DFT results

Calculations on Cs2 Cu1 K1 Si1 Te4 [P212121, no. 19] with r²SCAN yield an atomic volume of 38 Å^3/atom.

Calculations on Ba2CaSb2 [I-42d] (temperature: 300) with Boltzmann equation in PET-MAD, on a structure that the potential relaxed and DFT didn't yield a relative weight of the Wigner coherence term in κ_lat at 300 K (BTE with an ML interatomic potential) of 42.52 %, a τ_4ph⁻¹/τ_tot⁻¹ for heat-carrying phonons at T = 300 K (machine-learned potential, Boltzmann equation) of 7.0 %, a phonon mean free path at 50% cumulative lattice thermal conductivity at 300 K (BTE, machine-learning potential) of 12.5 nm, a lattice thermal conductivity κa at 300 K (Boltzmann transport, ML potential) of 0.47 W/m·K, a phononic thermal conductivity κph parallel to the crystallographic b axis at 300 K from the BTE with a machine learning potential (MLP) of 0.47 W/m·K and a lattice thermal conductivity along the c axis at 300 K (BTE, MLIP) of 0.36 W/m·K.

Calculations on Ag2 Na1 S3 Se1 Ta1 [Pmn21, no. 31] with r²SCAN+rVV10 yield a total magnetic moment per atom of 0.0 μB/atom.

Calculations on TiWN2 [P-6m2] (spin-orbit: if heavy) with the Boltzmann equation for a metal (r²SCAN, scaled by Ziman's formula, with PBEsol's spin-orbit correction) yield a r2SCAN Ziman electron-phonon resistivity at 77 K, SOC-corrected where applicable of 1.83 uOhm cm.

Calculations on Ba4 P4 Sn1 [P-43n, no. 218] with r²SCAN+rVV10 yield a total magnetic moment per atom of 0.0 μB/atom.

Experiment gives CaMo6S8 (R-3) a superconducting temperature of 8 K (Chevrel phase). With isotropic Eliashberg theory in PBEsol, we obtain for CaMo6S8 [R-3] a Tc (isotropic Migdal–Eliashberg) of 10.4 K.

With r²SCAN, we obtain for Cd1 Cu2 Ge1 S3 Se1 [Cm, no. 8] an elastic shear modulus of 28 GPa and an elastic modulus of 75 GPa.

With r²SCAN, we obtain for Ga11 Na2 O17 [R-3m, no. 166] an elastic shear modulus of 53 GPa and an elastic modulus of 138 GPa.

Calculations on Ge1 Ni1 O3 [C2/c, no. 15] (temperature: 300) with Boltzmann equation in PET-OMat, on a structure that the potential relaxed and DFT didn't yield a relative weight of the Wigner coherence term in κ_lat at 300 K (BTE with an ML interatomic potential) of 3.80 %, a τ_4ph⁻¹/τ_tot⁻¹ for heat-carrying phonons at T = 300 K (machine-learned potential, Boltzmann equation) of 3.7 %, a phonon mean free path at 50% cumulative lattice thermal conductivity at 300 K (BTE, machine-learning potential) of 57.5 nm, a lattice thermal conductivity κa at 300 K (Boltzmann transport, ML potential) of 8.54 W/m·K, a phononic thermal conductivity κph parallel to the crystallographic b axis at 300 K from the BTE with a machine learning potential (MLP) of 8.42 W/m·K and a lattice thermal conductivity along the c axis at 300 K (BTE, MLIP) of 13.19 W/m·K.

With r²SCAN, we obtain for Ca3Mg3Al4C4O4 [R-3m] (temperature: 300, grain: 20) a r2SCAN Boltzmann-transport lattice thermal conductivity κl along the best-conducting direction at 300 K of 6.81 W/m·K, a lattice contribution to the thermal conductivity at 300 K (directional average, single isotope per element, r2SCAN + BTE) of 6.44 W/m·K, a 4ph scattering rate Γ_4ph normalised by the total rate for heat-carrying modes at 300 K (BTE with r2SCAN force constants) of 16.6 %, a Λ50 at 300 K (phonon BTE, r2SCAN) of 8.1 nm, a κ_lat along the a axis at 300 K from the phonon Boltzmann equation in r2SCAN of 6.81 W/m·K and a κL along b at 300 K (r2SCAN, phonon BTE) of 6.81 W/m·K.

Calculations on Ag1 Al1 Be3 O5 [R3m, no. 160] with HSE yield a calculated Eg (direct) of 4.06 eV.

With r²SCAN, we obtain for Ir2 O8 Sr3 [P21/m, no. 11] an elastic shear modulus of 39 GPa and an elastic modulus of 102 GPa.

With r²SCAN+rVV10, we obtain for W2TeS3 [R3m] an E_form of -0.7 eV atom⁻¹.

In the lab, O13 V6 (C2/m) shows a formation enthalpy of -4456 kJ/mol, or -2.4307 eV/atom (298 K). Calculations on O13 V6 [C2/m, no. 12] with r²SCAN+U yield an E_form of -2.4 eV atom⁻¹.

With r²SCAN, we obtain for Ag2 Cu1 Zn3 [P4/mmm, no. 123] a total magnetic moment per atom of 0.0 μB/atom.

Calculations on Si1 Te3 Tl2 [P-1, no. 2] with r²SCAN+rVV10 yield a density of 6.39 g cm⁻³, an energy above the convex hull of competing phases of 39 meV per atom and an E_coh of 3.06 eV atom⁻¹.

Calculations on ScZr4B4C3 [P3m1] with r²SCAN yield an E_form of -0.9 eV atom⁻¹.

Calculations on the (0001) facet of Bi1 Ga1 In2 O5 [P-6m2, no. 187] with r²SCAN yield an E_surf of 0.8 J m-2.

Calculations on the (100) surface of RhGa6 [Ccce] with r²SCAN yield an E_surf of 0.7 J m-2.

Calculations on Be2 Ni3 Si1 [P-3m1, no. 164] with r²SCAN yield an elastic shear modulus of 76 GPa and an elastic modulus of 203 GPa.

Calculations on Ba4Ca2NdAgHf8O24 [Pm] with r²SCAN yield a κ_lat along the a axis at 300 K from the phonon Boltzmann equation in r2SCAN of 1.76 W/m·K, a κL along b at 300 K (r2SCAN, phonon BTE) of 1.52 W/m·K, a c-axis phonon thermal conductivity κph at T = 300 K (Boltzmann transport equation, r²SCAN meta-GGA) of 1.81 W/m·K, a Λ50 at 300 K (phonon BTE, r2SCAN) of 10.0 nm, a lattice contribution to the thermal conductivity at 300 K (directional average, single isotope per element, r2SCAN + BTE) of 1.70 W/m·K and a 4ph scattering rate Γ_4ph normalised by the total rate for heat-carrying modes at 300 K (BTE with r2SCAN force constants) of 13.6 %.

Calculations on As2 La4 Nd1 O6 P2 Ru4 [I4mm, no. 107] with r²SCAN (remark: 4f moments left out) yield a total magnetic moment per atom of 0.0 μB/atom.

With r²SCAN, we obtain for ordered ZnHf0.5Ti0.5N2 [Pc, no. 7] an atomic volume of 13 Å^3/atom.

Calculations on Mg7 N16 Ti9 [R-3m, no. 166] with r²SCAN yield an E_form of -1.6 eV atom⁻¹.

With r²SCAN, we obtain for CaSi(BO3)2 [R-3] a calculated energy band gap of 6.7 eV.

With an optimally tuned hybrid, we obtain for Al1 C2 N1 Si2 [P3m1, no. 156] a calculated energy band gap of 2.8 eV.

Calculations on the (210) facet of Co4 In1 Sc1 [F-43m, no. 216] with r²SCAN yield an E_surf of 2.0 J m-2.

Calculations on Al6 C11 Zr7 [R-3m, no. 166] with r²SCAN yield a density of 5.26 g cm⁻³, an energy above the convex hull of competing phases of 0 meV per atom, an E_coh of 6.76 eV atom⁻¹ and a total DOS at the Fermi energy of 0.08 per eV per atom.

With Boltzmann equation in r²SCAN+rVV10, with Li's mass set to 23, we obtain for Li1 S2 Sc1 [P3m1, no. 156] (temperature: 300, grain: 20, mass of: Li, mass: 23.0) a r2SCAN Boltzmann-transport lattice thermal conductivity κ_lat at 300 K, averaged over x, y and z, with the mass of one element artificially changed of 7.43 W/m·K, a lattice thermal conductivity along the most conductive direction at 300 K (BTE, r2SCAN, atomic mass of one element changed) of 9.22 W/m·K, a κ_lat along the lowest-conductivity axis (T = 300 K, BTE, r²SCAN, mass of one atomic species changed) of 3.83 W/m·K, a κ_lat anisotropy ratio (max/min) at 300 K from the r2SCAN phonon BTE with mass substitution on a single element of 2.41, an isotopically pure average lattice thermal conductivity at 300 K (r2SCAN, BTE, one element's mass changed) of 7.52 W/m·K and an average phonon linewidth-to-frequency ratio at 300 K from the r2SCAN Boltzmann transport equation with the mass of one element modified of 2.06 %.

With r²SCAN, we obtain for Ga2 Ge1 N4 O3 Sn2 [P63/mmc, no. 194] an atomic volume of 11 Å^3/atom.

Calculations on K4AuO [Cmcm] with r²SCAN yield a smallest principal plasma frequency of 0.87 eV, an intraband plasma frequency maximised over crystal directions of 2.30 eV, a plasma frequency along the a axis of 1.63 eV, an unscreened plasma frequency along b of 0.87 eV, a plasma frequency along the c axis of 2.30 eV and a vF (rms) of 4.60 10⁵ m/s.

Calculations on ordered CaYTe0.5Se1.5 [R-3m, no. 166] with r²SCAN yield an elastic shear modulus of 32 GPa and an elastic modulus of 82 GPa.